First-principles data

DFT-r2SCAN run on Au3Co2Nb3 (P4mm) finished: density = 12.89 g/cm³, energy above competing phases = 41 meV/atom, cohesive energy = 4.98 eV/atom, states at Fermi level = 0.69 per eV per atom
DFT-r2SCAN run on La3InB (Pm-3m) finished: bulk modulus = 47 GPa
DFT-r2SCAN run on BiPt5Y10 (Aea2) finished: shear modulus = 22 GPa, Young's modulus = 59 GPa
DFT-r2SCAN run on Co9Zr2Tb (R-3m) finished: energy of formation = -0.16 eV per atom
DFT-r2SCAN run on BaY2O4 (P2/m) finished: shear modulus = 51 GPa, Young's modulus = 130 GPa [experiment: BaY2O4 (orthorhombic, Pnma): Young's modulus = 108 GPa]
DFT-r2SCAN run on CuHgSiPS2 (C2/m), (110) surface finished: surface energy = 0.14 J/m²
RPBE run on GaSe2 (P-1), (010) slab finished: adsorption energy of H by RPBE = 0.32 eV
DFT-r2SCAN run on Sc2Ba6Te3O18 (Immm) finished: net moment = 0.00 μB per atom